We ran SevenNet-l3i5 (machine-learned potential) on Hf2ZrNbO8 [Pmm2] (+1.5% uniaxial strain along [100]) and found that its atomic volume is 11.5 Å3/atom.